First-principles data

Q: What does HSE06-D3(BJ)//r²SCAN+rVV10 give for the reaction OH* + tBuOH → OtBu* + H2O (surface group's replacement) on hydroxylated anatase-phase TiO$_2$ (001), terminal OH site density 4.7 per nm² (1.28 nm² simulation cell) (remark: not checked against measurements)?
A: The binding energy before reaction (negative if bound) is -0.93 eV, the E$_{rxn}$ (separated products vs. separated reactants) is -0.42 eV, the ΔE$_{rxn}$ from the separated reactants to the adsorbed products, prior to desorption is -0.64 eV and the desorption energy of the volatile product is 0.22 eV.

Q: What does rev-vdW-DF2 give for the transition state for diffusion of O into the Si-terminated C49-TiSi2(021) surface (axes a < c < b, 1.2 O atoms/nm², between its most stable site on the surface and that up to 2.37 Å deep) (remark: the real surface would probably be partly covered by its own adatoms; the saddle leads to a state with a displaced host atom)?
A: The maximum relaxation distance of any host atom is 1.52 Å and the host-lattice strain energy is 1.18 eV.

Q: What does PBE0-D3(BJ)//ωB97X-D3(BJ) give for the gas-phase protolysis Ir(CH2CHCHCH2)Cp + N2H4 → Ir(CH2CHCHCH2)(NH2NH) + CpH (remark: the same calculation in ωB97M-V missed its lab check on transition metals' reaction enthalpies)?
A: The enthalpy of reaction at 298 K is 151.2 kJ mol⁻¹.

Q: What does DFT (r2SCAN) give for cleavage fracture on a (111) plane decorated with Ir_Co substitutional defects in CoSi$_2$ [Fm-3m, #225] (CaF2-type structure, Ir areal density 2.05 nm⁻² or 1 per 4 in-plane primitive cells, neutral supercell, cut between layers spaced 1.53 Å, Si outermost on both faces)?
A: The decohesion stress at 2.2 Å opening without atomic relaxation is 1.99 GPa.